Simulation summary

formula & symmetry & system & functional & remark & top optical phonon [cm⁻¹] \\
\hline
Ga2TaNbO8 & P2 & - & DFT (r2SCAN) & without LO-TO splitting & 835 \\
LaAuZnP$_{2}$ & P3m1 & keeping the LaAuZnAs$_{2}$ lattice & hybrid DFT (HSE06) & without LO-TO splitting & 251 \\
LaHS$_{2}$ & P2$_{1}$/m & - & DFT-PBEsol & without LO-TO splitting & 2559 \\
PtAuBi$_{3}$ & P2$_{1}$/m & - & DFT-PBEsol & without LO-TO splitting & 140 \\
In$_{2}$Ga$_{2}$SbN$_{5}$ & R3m & - & PET-OMat-S (machine-learned potential) & without LO-TO splitting & 611 \\
SrAlF$_{6}$ & Fm$\bar{3}$m & biaxial ε$_{∥}$ = +2.4%, (001) plane & DFT-PBEsol & without LO-TO splitting & 590 \\
WTi4 & C2/m & on the lattice of WMo4 & PET-OMAD-S (machine-learned potential) & without LO-TO splitting & 250 \\
NbZrGe$_{2}$As$_{2}$ & P4mm & - & MACE-MPA-0 (machine-learned potential) & without LO-TO splitting & 250 \\